Simulation summary

formula; symmetry; functional; result
Ta3Ni3BP2; No. 189; PBE; formation enthalpy -0.58 eV per atom
Ba2CdP2; No. 72; PBE; "theoretical density 4.81 g cm⁻³; ΔE vs. competing phases 55 meV/atom; E_coh 3.16 eV per atom"